| Crystal | Space group | System | Functional | Remark | Surface energy [J/m2] |
|---|---|---|---|---|---|
| HgIn2 | I4/mmm | (100) surface, 5.1 Å film | DFT-PBE | doubtful: it includes the strain energy of another functional's geometry | 0.50 |